compound & symmetry & system & theory & remark & result \\
\hline
BaGa2Si2O8 & C2/c & (110) surface, ending in O over Si, from the bulk band edges & r2SCAN & - & valence band maximum below the vacuum level 7.73 eV \\
BeGeP₂ & I-42d, tetragonal & Vac_Ge center, under the most favorable growth conditions for the defect & r2SCAN with HSE06 band edges & further charges may be stable & E_f(q = +2, E_F = E_VBM) 1.81 eV; E_f(q = +1, E_F = E_VBM) 1.87 eV; E_f(q = 0, E_F = E_VBM) 2.27 eV; E_f(q = -2, E_F = E_VBM) 6.26 eV; E_f(q = -3, E_F = E_VBM) 7.94 eV \\
Ba2Mg(BO3)2 & R-3m & O vacancy & DD-RSH-CAM & - & (-1/-2) defect level above the top of the valence band 6.77 eV; (-1/-2) defect level below the bottom of the conduction band 1.70 eV \\
yttrium metaborate & Ibam, orthorhombic & Zr_Y center & r2SCAN with HSE06 band edges & - & (+1/0) defect level above the top of the valence band 4.44 eV; (+1/0) defect level below the bottom of the conduction band 2.49 eV \\
Pd₃PtTe₈ & C2/m, monoclinic & - & r2SCAN+rVV10 & - & E_exf 36.2 meV/Å^2; E_exf per atom 171 meV atom⁻¹; IE (monolayer) 4.77 eV \\
Zr23S32 & P1 & (010) surface, ending in S (out of Zr6S8) over Zr4S6 (out of Zr5S8) and S & r2SCAN & - & WF 4.53 eV \\
PdTeBrCl & P-1, triclinic & - & HSE06 & - & computed band gap of the monolayer 1.87 eV \\
3C-carborundum & F-43m, cubic & Al_Si–Vac_Si center & HSE06 & Al_Si–v_Si(0) can rearrange into a lower defect; Al_Si–v_Si can rearrange into a lower defect; Al_Si(0) may not be converged; v_Si can rearrange into a lower defect & E_b for Al_Si⁰ + Vac_Si⁰ -> (Al_Si–Vac_Si)⁰ (energy released on pairing) 0.34 eV \\
Mg₀.₈₅₇Zn₀.₁₄₃V₂O₆ & C2/m, monoclinic & chemically disordered alloy & r2SCAN & - & atomic volume 11.2 Å3/atom \\
T2-MgAl2C2 & P-3m1 & interstitial C & r2SCAN with HSE06 band edges & - & ZPL of the conduction-band-to-defect transition (initial charge state +1) 1.44 eV; Franck–Condon relaxation energy on electron trapping by the +1 charge state 0.48 eV; luminescence band maximum for radiative capture of an electron by the defect with charge +1 0.96 eV; emission linewidth at room temperature for electron capture by the +1 charge state 0.49 eV \\
RhSF & P3m1 & interstitial H & r2SCAN+rVV10 with HSE06 band edges & - & unpaired-spin count for q = +1 0.00; unpaired-spin count for q = 0 1; unpaired-spin count for q = -1 0.00 \\
Bi₂S₆O₂₁ & P-1, triclinic & Liᵢ center, under the most favorable growth conditions for the defect & r2SCAN with HSE06 band edges & further charges may be stable & defect formation energy at mid-gap 0.77 eV \\
ScTiSbO₆ & P-31c, trigonal & Ti_Sb center & r2SCAN with HSE06 band edges & further charges may be stable & (0/-1) defect level above the top of the valence band 0.86 eV; (0/-1) defect level below the bottom of the conduction band 3.58 eV \\
CoBi₃ & P2₁/c, monoclinic & (001)-oriented surface, Bi termination above Bi and CoBi & r2SCAN+rVV10 & - & sphere-integrated magnetisation of the outermost cobalt atoms 0.60 μB \\
CaGeSiO₅ & C2/c, monoclinic & Li_Ca center & HSE06 & further charges may be stable & (0/-1) defect level above the top of the valence band 0.88 eV; (0/-1) defect level below the bottom of the conduction band 4.85 eV \\
Sr7Ru4O19 & C2/m & (100) surface, ending in 2 O over SrO & r2SCAN & - & WF 5.14 eV \\